{"formula": "Hg3SeTe2", "sg": "No. 9", "xc": "DFT (PBEsol)", "formation energy [eV atom⁻¹]": -0.16}
{"formula": "NiCoSi", "sg": "No. 129", "xc": "mBEEF", "remark": "doubtful", "formation energy [eV atom⁻¹]": -0.30}
{"formula": "Rh2MnIn", "sg": "No. 123", "xc": "vdW-DF2", "formation energy [eV atom⁻¹]": -0.22}
{"formula": "Ag3NbO4", "sg": "No. 121", "xc": "MS1", "formation energy [eV atom⁻¹]": -1.17}
{"formula": "W2RuCo2Si4", "sg": "No. 156", "xc": "DFT (r2SCAN)", "formation energy [eV atom⁻¹]": -0.21}
{"formula": "YTlSeTe", "sg": "P-6m2", "xc": "BEEF-vdW", "formation energy [eV atom⁻¹]": -1.24}
{"formula": "TaZrCN", "sg": "No. 166", "xc": "AM05", "remark": "doubtful: it includes the strain energy of another functional's geometry", "formation energy [eV atom⁻¹]": -1.27}
{"formula": "ZrMo3", "sg": "Fm-3m", "xc": "RPA@r2SCAN", "formation energy [eV atom⁻¹]": 0.00}
{"formula": "V2In", "sg": "No. 63", "xc": "RPA@r2SCAN", "remark": "doubtful: the cells may differ in a second way, such as a distortion that only some of them made, so their differences needn't come from the stated change", "formation energy [eV atom⁻¹]": 0.06}
{"formula": "Rb3SeO4F", "sg": "No. 140", "xc": "DFT (r2SCAN)", "formation energy [eV atom⁻¹]": -1.87}
{"formula": "Cs2RbAsF6", "sg": "No. 225", "xc": "LAK", "formation energy [eV atom⁻¹]": -2.76}
{"formula": "BaPdAgGa", "sg": "No. 160", "xc": "DFT (r2SCAN)", "formation energy [eV atom⁻¹]": -0.49}
{"formula": "Pd2BiTe", "sg": "P-6m2", "xc": "hybrid DFT (HSE06)", "formation energy [eV atom⁻¹]": -0.50}
{"formula": "Ta2Nb2Ru5", "sg": "No. 71", "xc": "optB88-vdW", "remark": "doubtful: it includes the strain energy of another functional's geometry", "formation energy [eV atom⁻¹]": -0.20}
{"formula": "Ga2AlN2As", "sg": "P3m1", "xc": "hybrid DFT (HSE06)", "remark": "doubtful: it includes the strain energy of another functional's geometry", "formation energy [eV atom⁻¹]": -0.40}
{"formula": "CsTaAs2O8", "sg": "No. 12", "xc": "DFT (LDA)", "formation energy [eV atom⁻¹]": -2.08}